First-principles data

With transition-state theory on r²SCAN+rVV10, we obtain for isolated Ir(ads) on biaxially strained Cu(110) (ε = −1.5%, compressive) (remark: not checked against measurements; a lower route may have been missed; the adatom is metastable, as it's lower once it enters or rearranges the surface; the prefactor is assumed, and may be tenfold off) an atomic exchange rate per path, adatom with surface atom, at 25 °C of 2.1e+09 s⁻¹, an atomic exchange rate per path, adatom with surface atom, at 100 °C of 9.6e+09 s⁻¹, an atomic exchange rate per path, adatom with surface atom, at 250 °C of 5.4e+10 s⁻¹ and an atomic exchange rate per path, adatom with surface atom, at 400 °C of 1.4e+11 s⁻¹.
With HSE06 (relaxed in HSE06), we obtain for F on O's site in amorphous In-Ga-Zn oxide (In:Ga:Zn = 1:4:1) (at an O site originally bonded to Ga at 1.82 Å, Ga at 1.83 Å, Zn at 2.02 Å, Fermi level at the conduction band minimum, against ½F2 and ½O2) (remark: a learned potential made the glass; not checked against measurements; one site in one model; the ion has left its site, so it's more like an interstitial near a neutral vacancy) a formation energy in charge state -1 of 0.53 eV.
With r²SCAN+rVV10//rev-vdW-DF2, we obtain for the dissociation of adsorbed CH3C(CH2)OH into adsorbed CH3C(CH)OH and adsorbed H on the Ru/Si-terminated (110) surface of CsCl-type RuSi (remark: the same calculation in rev-vdW-DF2 missed its lab check) an energy barrier for the surface reaction from the adsorbed initial state of 1.07 eV and a saddle-point energy with respect to the gaseous reactant of 0.03 eV.
With rev-vdW-DF2 on r²SCAN+rVV10 geometries, we obtain for the reaction Hf-O + HCl → Hf-Cl + H-O of one molecule with one Hf-O bond in HfSiO4 with an amorphous structure (mean over 3 typical bonds) (remark: the same calculation in r2SCAN+rVV10 missed its lab check on reaction energies; a learned potential made the glass; the search is unsure in glasses with a metal; many such bonds gave no path; at some sites the attacked bond doesn't fully break) a ΔE_rxn (vs. free molecule + empty glass, negative = favourable) of 0.67 eV.